Calculated properties

## tetragonal Sc5Ir4Sn (No. 123)
r2SCAN results
imaginary dielectric function ε2 (interband only) at 0.5 eV: 54
imaginary dielectric function ε2 (interband only) at 0.75 eV: 42
imaginary dielectric function ε2 (interband only) at 1 eV: 46
imaginary dielectric function ε2 (interband only) at 1.25 eV: 50
imaginary dielectric function ε2 (interband only) at 1.5 eV: 37
imaginary dielectric function ε2 (interband only) at 2 eV: 17

## hexagonal TiNbNi6 (No. 187)
r2SCAN results
imaginary dielectric function ε2 (interband only) at 3 eV: 25
imaginary dielectric function ε2 (interband only) at 5 eV: 8.3

## Ca2CuIn3 (Cm)
r2SCAN results
imaginary dielectric function ε2 (interband only) at 0.5 eV: 31
imaginary dielectric function ε2 (interband only) at 0.75 eV: 35
imaginary dielectric function ε2 (interband only) at 1 eV: 30
imaginary dielectric function ε2 (interband only) at 1.25 eV: 26
imaginary dielectric function ε2 (interband only) at 1.5 eV: 26
imaginary dielectric function ε2 (interband only) at 2 eV: 23

## Ni12GaSb3 (P4/mmm)
r2SCAN results
imaginary dielectric function ε2 (interband only) at 3 eV: 8.9
imaginary dielectric function ε2 (interband only) at 5 eV: 8.4

## tetragonal YCu4P3 (No. 129)
r2SCAN results
imaginary dielectric function ε2 (interband only) at 0.5 eV: 11
imaginary dielectric function ε2 (interband only) at 0.75 eV: 5.1
imaginary dielectric function ε2 (interband only) at 1 eV: 6.6
imaginary dielectric function ε2 (interband only) at 1.25 eV: 14
imaginary dielectric function ε2 (interband only) at 1.5 eV: 23
imaginary dielectric function ε2 (interband only) at 2 eV: 18

## orthorhombic Ba2Sn2Bi (No. 65)
r²SCAN+rVV10 results
imaginary dielectric function ε2 (interband only) at 0.5 eV: 23
imaginary dielectric function ε2 (interband only) at 0.75 eV: 16
imaginary dielectric function ε2 (interband only) at 1 eV: 16
imaginary dielectric function ε2 (interband only) at 1.25 eV: 17
imaginary dielectric function ε2 (interband only) at 1.5 eV: 15
imaginary dielectric function ε2 (interband only) at 2 eV: 16

## monoclinic Ca4IrCu (No. 15)
r2SCAN results
imaginary dielectric function ε2 (interband only) at 3 eV: 5.9
imaginary dielectric function ε2 (interband only) at 5 eV: 3.8

## LaNiPtZn (R3m)
r2SCAN results
imaginary dielectric function ε2 (interband only) at 0.5 eV: 87
imaginary dielectric function ε2 (interband only) at 0.75 eV: 45
imaginary dielectric function ε2 (interband only) at 1 eV: 26
imaginary dielectric function ε2 (interband only) at 1.25 eV: 21
imaginary dielectric function ε2 (interband only) at 1.5 eV: 22
imaginary dielectric function ε2 (interband only) at 2 eV: 19

## orthorhombic Y2Zn5In (No. 63)
r2SCAN results
imaginary dielectric function ε2 (interband only) at 0.5 eV: 99
imaginary dielectric function ε2 (interband only) at 0.75 eV: 51
imaginary dielectric function ε2 (interband only) at 1 eV: 30
imaginary dielectric function ε2 (interband only) at 1.25 eV: 28
imaginary dielectric function ε2 (interband only) at 1.5 eV: 25
imaginary dielectric function ε2 (interband only) at 2 eV: 15

## YNi2GaSi (P4/nmm)
r2SCAN results
imaginary dielectric function ε2 (interband only) at 0.5 eV: 93
imaginary dielectric function ε2 (interband only) at 0.75 eV: 38
imaginary dielectric function ε2 (interband only) at 1 eV: 22
imaginary dielectric function ε2 (interband only) at 1.25 eV: 16
imaginary dielectric function ε2 (interband only) at 1.5 eV: 12
imaginary dielectric function ε2 (interband only) at 2 eV: 13

## tetragonal La2Rh3ZnSi4 (No. 115)
r2SCAN results
imaginary dielectric function ε2 (interband only) at 0.5 eV: 74
imaginary dielectric function ε2 (interband only) at 0.75 eV: 44
imaginary dielectric function ε2 (interband only) at 1 eV: 32
imaginary dielectric function ε2 (interband only) at 1.25 eV: 29
imaginary dielectric function ε2 (interband only) at 1.5 eV: 17
imaginary dielectric function ε2 (interband only) at 2 eV: 12

## rhombohedral Mg2Ni3Si (No. 166)
r2SCAN results
imaginary dielectric function ε2 (interband only) at 0.5 eV: 76
imaginary dielectric function ε2 (interband only) at 0.75 eV: 56
imaginary dielectric function ε2 (interband only) at 1 eV: 52
imaginary dielectric function ε2 (interband only) at 1.25 eV: 42
imaginary dielectric function ε2 (interband only) at 1.5 eV: 26
imaginary dielectric function ε2 (interband only) at 2 eV: 15

## YPt2Ga2 (P4/nmm)
r2SCAN results
imaginary dielectric function ε2 (interband only) at 3 eV: 8.0
imaginary dielectric function ε2 (interband only) at 5 eV: 7.3

## monoclinic HfPd5 (No. 12)
r2SCAN results
imaginary dielectric function ε2 (interband only) at 3 eV: 18
imaginary dielectric function ε2 (interband only) at 5 eV: 8.5

## orthorhombic Zr2AlSe (No. 63)
r2SCAN results
imaginary dielectric function ε2 (interband only) at 0.5 eV: 22
imaginary dielectric function ε2 (interband only) at 0.75 eV: 22
imaginary dielectric function ε2 (interband only) at 1 eV: 20
imaginary dielectric function ε2 (interband only) at 1.25 eV: 20
imaginary dielectric function ε2 (interband only) at 1.5 eV: 19
imaginary dielectric function ε2 (interband only) at 2 eV: 16

## TiTaCrIr (F-43m)
r2SCAN results
imaginary dielectric function ε2 (interband only) at 3 eV: 23
imaginary dielectric function ε2 (interband only) at 5 eV: 14